N$_{2}$NbTa [P-6m2, No. 187]; PET-OMAD-S (machine-learned potential); incompressibility: 305 GPa
Cd$_{4}$SSe$_{2}$Te [P-42m, No. 111]; PW91; formation energy from the elements: -0.6 eV/atom
AlB$_{3}$N$_{4}$ [Imm2, No. 44]; PBE+D3(BJ); mean atomic volume: 10 Å³ per atom
Fe$_{2}$Mn [C2/m, No. 12]; MEAM (force field); mean atomic volume: 12 Å³ per atom
Cd$_{2}$PbSnTe$_{8}$Zn$_{4}$ [Pm, No. 6], -1.2% biaxial strain in the (010) plane; HSE06@PBE; calculated smallest valence-to-conduction band gap at the same k-point: 1.731 eV
AsIn$_{2}$N [P3m1, No. 156]; DFT-PBE; density of states within about 0.2 eV of the Fermi energy: 0.203 states/eV per atom
Cu$_{2}$O$_{4}$SiZn [P-3m1, No. 164]; SevenNet-l3i5 (machine-learned potential); incompressibility: 151 GPa
β-indium monoselenide; PBE+D3(BJ); lattice constant a: 4.033 Å; lattice parameter c: 16.78 Å; density: 5.448 g/cm³; average nearest-neighbour interatomic distance: 2.661 Å [experimental value: a = 4, c = 16.62 Å (β, exfoliated flakes, X-ray diffraction), density 5.55 g/cm³ (hexagonal)]
CoFeNiPt [Pmmm, No. 47]; DFT-PBE; density: 12.30 g/cm³; average nearest-neighbour interatomic distance: 2.578 Å; lattice constant a: 3.637 Å; unit-cell edge length b: 3.655 Å; lattice parameter c: 3.743 Å; Co-site bond length averaged over the 12 nearest neighbours: 2.601 Å
cubic CaRuO3 [Pm-3m]; DFT-r2SCAN; formation energy from the elements: -1.9 eV/atom
LuMg [Pm-3m, No. 221], on the lattice of MgDy; LDA (VWN); calculated energy band gap: 0.0 eV
CoNiSi2 [Pmn21]; r2SCAN+rVV10; density of states within about 0.2 eV of the Fermi energy: 0.301 states/eV per atom